Computed values

Compound & Space group & Functional & Absorption of a small sphere in water (400 to 700 nm) [μm²/μm³] & Absorption of a small sphere in water (700 to 1350 nm) [μm²/μm³] \\
\hline
LaMgZn4 & No. 191 & r²SCAN & 15 & 5.4 \\